optB88-vdW gives smithsonite (ZnCO$_3$) (external pressure of 20 GPa) a hole effective mass m$_h$* harmonically averaged over directions of 1.624 mₑ.